HISS predicts that the (11-20) surface of Sc4InC2S in P-6m2 (5.0 Å film) has a work function Φ of 3.38 eV.

PBEsol gives the (10-10) surface plane of Mg3IrCu2 in P-3m1, #164 (11.4 Å film) a work function Φ of 3.83 eV.

r2SCAN+SOC gives the (10-10) surface plane of YGa3Al2 in P-3m1, #164 (15.7 Å film) a work function Φ of 4.20 eV.

r²SCAN gives a thin (11-20)-oriented layer of CaNbB4 (about 8 Å thick) a work function Φ of 3.48 eV.

r2SCAN+rVV10 gives the (0001) surface of MgCoO3 in R-3 (4.5 Å film) (remark: doubtful) a work function Φ of 3.68 eV.

HSEsol predicts that the (001) surface of CaAuAl2 in Cmcm (10.5 Å film) has a work function Φ of 4.18 eV.

PBEsol predicts that the (11-20) surface plane of KLiRhF6 in P312, #149 (10.5 Å film) has a work function Φ of 6.84 eV.

r²SCAN predicts that the (100) surface plane of CaCoNiGe2 in I-4m2, #119 (4.0 Å film) has a work function Φ of 3.93 eV.

MVS gives the (101) surface plane of Ca4Mg in I4/m, #87 (11.1 Å film) a work function Φ of 2.69 eV.

LDA gives the (100) surface plane of CaZrP in P4/nmm, #129 (14.4 Å film) a work function Φ of 3.54 eV.

PBEsol predicts that the (110) surface plane of MoRu3Al2 in P4/mmm, #123 (4.2 Å film) has a work function Φ of 4.85 eV.

PBEsol predicts that the (11-20) surface plane of Na2Nb2Se3S in P3m1, #156 (7.0 Å film) has a work function Φ of 3.70 eV.

LDA gives the (100) surface plane of CaMg2Cu4 in I4/mmm, #139 (9.9 Å film) a work function Φ of 4.27 eV.

rev-vdW-DF2 predicts that a thin (101)-oriented layer of YNi2Cu4 (about 8 Å thick (on the ordered crystal's own axes)) has a work function Φ of 4.83 eV.

SOGGA predicts that a thin (010)-oriented layer of Au4CuGa (about 11 Å thick ({001} on the underlying tetragonal axes)) has a work function Φ of 4.95 eV.

PBEsol gives the (100) surface of ScRhAu2 in I-4m2 (4.0 Å film) a work function Φ of 4.31 eV.

HSE06 gives the (110) surface plane of MgLaYAg in P4mm, #99 (7.9 Å film) a work function Φ of 3.21 eV.

HSE06 gives the (110) surface plane of MgAu8Ga2 in C2/m, #12 (7.7 Å film) a work function Φ of 4.89 eV.

PBEsol predicts that the (10-10) surface plane of Fe3Pt in P6_3/mmc, #194 (11.2 Å film) has a work function Φ of 4.94 eV.

PBEsol predicts that the (110) surface of MoCoGa in F-43m (5.9 Å film) has a work function Φ of 4.51 eV.

BEEF-vdW gives the (110) surface plane of Ni3Fe in P4/mmm, #123 (5.2 Å film) a work function Φ of 4.96 eV.

rVV10 gives an isolated sheet of TaSnPtS6 in Cm, #8 (1 layer) a work function Φ of 5.52 eV.

LDA gives the (10-10) surface plane of Ag5Cu in P-3m1, #164 (12.3 Å film) a work function Φ of 4.76 eV.

HSE06 predicts that the (101) surface plane of Zr4Ag in I4/mmm, #139 (9.4 Å film) has a work function Φ of 3.31 eV.